Calculated properties

crystal; symmetry; theory; result
cubic ScAgAuZn; #216; r2SCAN; "colour CIELAB (L*) 75; colour CIELAB (a*) 7; colour CIELAB (b*) 15; colour CIELAB (C*) 17"
AgBi2SbS6; R3; r2SCAN+rVV10; distance to the next valence band 0.26 eV